Computed values

HSE06 run on NaGaO2 (space group I-42d), -1% biaxial strain in the (100) plane finished: calculated E_gap = 4.54 eV
SevenNet-l3i5 (machine-learned potential) run on BaAl4Ge2Si (space group P4/mmm, #123) (remark: doubtful: it relaxed to a cell whose proportions differ from the given one's by over 8%; without LO-TO splitting) finished: highest-frequency Γ mode without LO–TO splitting = 230 cm⁻¹
SevenNet-0 (machine-learned potential) run on ZrTaFe2 (space group P4/mmm), on the lattice of ZrTaRu2 finished: lowest Γ-point phonon frequency excluding acoustic modes (imaginary reported as negative) = 58.74 cm⁻¹
r2SCAN run on Au2Pd2In (space group C2/m), on the lattice of Au2Cu2In finished: average distance from each atom to its closest neighbor = 2.749 Å, average of the 12 shortest interatomic distances from the Pd site = 2.823 Å